First-principles data

amorphous InZnO_x (In/Zn = 1/2), O atom (bonded to 2 In and 2 Zn; 2.99 Å from the defect) at interstitial H (charge -1; as a hydroxyl; nearest metals Zn at 2.5 Å, In at 2.8 Å, Zn at 2.9 Å, Zn at 3.1 Å and In at 3.1 Å) by DFT (r2SCAN) (remark: not checked against measurements; a learned potential made the glass; it may ionize in a larger cell; metals trap two of the electrons, and in HSE06 such forms are almost never as stable as charge +1; without the cell's charged background, about 0.2 eV higher per unit of positive charge; with the core hole its sign may differ) => initial-state ΔBE(O 1s) vs. the O mean in the defect-free film 0.22 eV, initial-state ΔBE(O 1s) vs. the same atom without the defect 0.10 eV
amorphous GaZnO_x (Ga/Zn = 1/1), O atom (bonded to 2 Ga and 2 Zn; 3.24 Å from the defect) at an O vacancy holding one H (charge +1; as H on metal; the missing O was bonded to 2 Ga and 1 Zn; nearest metals Ga at 1.8 Å, Zn at 2.1 Å, Ga at 2.8 Å, Zn at 2.9 Å and Ga at 3.2 Å) by DFT (r2SCAN) (remark: not checked against measurements; a learned potential made the glass; without the cell's charged background, about 0.2 eV higher per unit of positive charge; with the core hole its sign may differ) => initial-state ΔBE(O 1s) vs. the O mean in the defect-free film 0.82 eV, initial-state ΔBE(O 1s) vs. the same atom without the defect -0.24 eV
underdense amorphous InGaZnO4 of density 5.53 g/cm³, O atom (bonded to 1 In and 2 Ga; 2.78 Å from the defect) at an O vacancy holding two H (charge 0; as two H on metals; the missing O was bonded to 3 In and 1 Ga; nearest metals Ga at 1.9 Å, In at 2.3 Å, In at 2.4 Å, In at 2.8 Å and Zn at 3.3 Å) by DFT (r2SCAN) (remark: not checked against measurements; a learned potential made the glass; includes a lasting rearrangement of the glass; with the core hole its sign may differ) => initial-state ΔBE(O 1s) vs. the O mean in the defect-free film 0.45 eV, initial-state ΔBE(O 1s) vs. the same atom without the defect -0.15 eV
amorphous In2O3, O atom (bonded to 3 In; 2.83 Å from the defect) at an O vacancy holding one H (charge +1; as H on metal; the missing O was bonded to 4 In; nearest metals In at 2.1 Å, In at 2.1 Å, In at 2.4 Å, In at 2.5 Å and In at 3.5 Å) by DFT (r2SCAN) (remark: not checked against measurements; a learned potential made the glass; without the cell's charged background, about 0.2 eV higher per unit of positive charge; with the core hole its sign may differ) => initial-state ΔBE(O 1s) vs. the O mean in the defect-free film -0.21 eV, initial-state ΔBE(O 1s) vs. the same atom without the defect 0.21 eV